Simulation summary

NbMg2N3 (space group Cmce); DFT-r2SCAN; theoretical smallest direct gap: 1.791 eV